## Ga2SeSTe (space group Cc)
HSE06 results
remark: without LO-TO splitting
highest zone-center phonon frequency: 355 cm⁻¹

## LiScO2 (space group I-42d)
r²SCAN results
remark: without LO-TO splitting
highest zone-center phonon frequency: 661 cm⁻¹

## AgInMn2Te4 (space group I-42m), ε_biax = +0.75% in the (001) plane
PBEsol results
remark: without LO-TO splitting
highest zone-center phonon frequency: 201 cm⁻¹

## Cu4Sb (space group I4/m)
HSE12 results
remark: without LO-TO splitting
highest zone-center phonon frequency: 174 cm⁻¹

## AgAt4In (space group I-4)
PBEsol results
remark: without LO-TO splitting
highest zone-center phonon frequency: 151 cm⁻¹

## As2Os3 (space group P-3m1)
PET-OMat-S (machine-learned potential) results
remark: without LO-TO splitting
highest zone-center phonon frequency: 259 cm⁻¹

## Ba2O5RbTa (space group Immm)
SevenNet-l3i5 (machine-learned potential) results
remark: without LO-TO splitting
highest zone-center phonon frequency: 645 cm⁻¹

## CuLaS2 (space group P3m1)
MACE-MPA-0 (machine-learned potential) results
remark: without LO-TO splitting
highest zone-center phonon frequency: 311 cm⁻¹

## BaO6PdPt2 (space group Cmmm)
PBEsol results
remark: without LO-TO splitting
highest zone-center phonon frequency: 663 cm⁻¹

## Br6CsGeSc (space group P312), +3% shear, axes [11-20] and [0001]
r²SCAN results
remark: without LO-TO splitting
highest zone-center phonon frequency: 253 cm⁻¹

## Al2GaN3 (space group P6_3mc), ε_biax = -0.5% in the (0001) plane
PBEsol results
remark: without LO-TO splitting
highest zone-center phonon frequency: 843 cm⁻¹

## MoPt6Zn (space group P4/mmm)
PBEsol results
remark: without LO-TO splitting
highest zone-center phonon frequency: 216 cm⁻¹

## CdPb2S2Se (space group P-3m1), 1 GPa
r²SCAN results
remark: without LO-TO splitting
highest zone-center phonon frequency: 250 cm⁻¹

## In7PAs5Sb (space group R3m)
PET-OMat-S (machine-learned potential) results
remark: without LO-TO splitting
highest zone-center phonon frequency: 284 cm⁻¹

## CoGaRuTi (space group F-43m)
LDA results
remark: without LO-TO splitting
highest zone-center phonon frequency: 268 cm⁻¹

## Cd3MgS3Se (space group P3m1)
PET-MAD-S 1.6 (machine-learned potential) results
remark: without LO-TO splitting
highest zone-center phonon frequency: 324 cm⁻¹